As measured, VO2 (phase not stated) has a band gap of 0.6 eV (approximate value). According to r²SCAN+U, VO2 (vanadium dioxide) [P-1] has a theoretical band gap of 0.7 eV.
At the r²SCAN level, Pt2ZrO6 [P-31m] shows a strongest infrared line of 522 cm-1, a strongest infrared line's intensity of 5014 km/mol, a total infrared intensity of 9496 km/mol and a highest polar longitudinal frequency of 697 cm-1.
According to r²SCAN+rVV10, CsLiCl2 [C2/c] has a rms displacement along one axis at 298 K (Cs) of 0.170 Å, a rms displacement along one axis at 298 K (Li) of 0.162 Å and a rms displacement along one axis at 298 K (Cl) of 0.170 Å.
At the r²SCAN level, Mg3N3W [Cmcm] shows a volume of 11 Å³ per atom.
According to r²SCAN, B4DyNi [I4/mmm] has a highest phonon frequency of 1142 cm-1, a mean phonon frequency of 481 cm-1, a Debye temperature of the mean phonon frequency of 922 K, a widest phonon gap of 28 cm-1, a zero point energy of 89.4 meV/atom and an isochoric specific heat at 298 K of 0.367 J/(g K).
At the r²SCAN+rVV10 level, MnSn4Te5 [I4] (remark: without LO-TO splitting) shows a top optical phonon of 127 cm⁻¹.
According to r²SCAN, YOS [Cmce] (at 600 K) has a cubic forces at classical thermal displacements percent of harmonic of 22, a four phonon percent of heat carrying phonons scattering of 11 and a tunnelling percent of conductivity of 13.
At the HSE level, electrons in the conduction band of δ-germanium disulfide [I41/acd] shows a Seebeck coefficient at 300 K (doping 1e+18 per cm³) of -482 μV/K, a Seebeck coefficient at 300 K (doping 1e+19 per cm³) of -288 μV/K, a Seebeck coefficient at 300 K (doping 1e+20 per cm³) of -124 μV/K and a Seebeck coefficient at 300 K (doping 1e+21 per cm³) of -63 μV/K.
At the r²SCAN level, AgGeInTe4 [I-4] (remark: signs depend on the cell's orientation) shows a second-harmonic coefficient (d14) of 230 pm/V and a second-harmonic coefficient (d31) of -129 pm/V.
At the r²SCAN with spin–orbit coupling level, electrons in the conduction band of SrBi2Ta2O9 (strontium bismuth tantalate) [Cmc21] shows a highest power factor over relaxation time (300 K) of 5.6 ×10¹⁰ W/(m K² s), a highest power factor over relaxation time (600 K) of 17 ×10¹⁰ W/(m K² s) and a highest power factor over relaxation time (900 K) of 27 ×10¹⁰ W/(m K² s).
According to r²SCAN, MgCdS2 [Pna21] (at 300 K) has a lattice thermal conductivity of 6.9 W/(m K), an isotopically pure lattice thermal conductivity of 7.1 W/(m K), a lattice thermal conductivity in 100 nm grains of 2.7 W/(m K), a lattice thermal diffusivity of 4.4 mm²/s, an isochoric heat capacity of 1.56 MJ/(m³ K) and a heat capacity weighted anharmonic linewidth percent of frequency of 1.4.
According to r²SCAN, BaO9S3 [P21] has a switching barrier upper bound of 134 meV/atom, a polar well depth upper bound of 128 meV/atom and a non-polar reference's energy above the crystal of 128 meV/atom.